Computed values

Compound	Symmetry	Theory	Remark	Reciprocal of the direction-averaged inverse hole effective mass [mₑ]
O7 Si2 Sn1 Zr1	#5	LAK	doubtful	2.023
Mg2GeO4 (magnesium orthogermanate)	#164	AM05	-	5.069